RPBE run on B2 NiAl (Pm-3m), (110) surface, 8.1 Å film finished: calculated band gap = 0.0 eV [observed: bulk NiAl (CsCl structure, Pm-3m): band gap 0 eV (metallic, no gap)]
PBEsol run on trigonal Ge3Si2Sn (P3m1), (11-20) facet, slab thickness 8.1 Å, H-passivated finished: calculated band gap = 1.1 eV
LDA run on monoclinic Al4Ti (C2/m), (100) facet, t_film = 7.2 Å finished: calculated band gap = 0.0 eV
PBEsol run on cubic AsLi3 (Pm-3m), (111) facet, t_film = 9.1 Å finished: calculated band gap = 0.0 eV
LDA run on orthorhombic Mo2NbTi (Imm2), (010) facet, t_film = 4.4 Å finished: calculated band gap = 0.0 eV
RPBE run on wurtzite InN (P63mc), (11-20) surface, 3.5 Å film finished: calculated band gap = 1.1 eV [observed: bulk InN (wurtzite, P63mc): band gap 0.7 eV (298 K, approximate)]
HSE06@PBE run on rhombohedral LiNaNbO6Ta (R3) finished: calculated band gap = 5.1 eV
PBE run on trigonal ordered In0.5Al0.5N (P3m1), (11-20) facet, t_film = 9.9 Å finished: calculated band gap = 1.1 eV [observed: In0.5Al0.5N (alloy, wurtzite, P63mc): optical gap 2.56 eV (film, sputtered on sapphire, degenerate n-type 10^20-10^21 cm-3, Burstein-Moss shifted)]
PBEsol run on monoclinic Ba2Ca5 (C2/m), (100) facet, t_film = 19.7 Å finished: calculated band gap = 0.0 eV
HSE06@PBE run on zinc-blende CdS (F-43m), (110) surface, 10.3 Å film finished: calculated band gap = 2.5 eV [observed: bulk CdS (sphalerite, F-43m): band gap 2.42 eV (298 K)]
PBE+D3(BJ) run on rhombohedral Se2SnZn (R3m), sheet, number of layers: 3 finished: calculated band gap = 0.0 eV
SCAN run on tetragonal BaO6SnSrZr (P4_2/mmc) finished: calculated band gap = 4.2 eV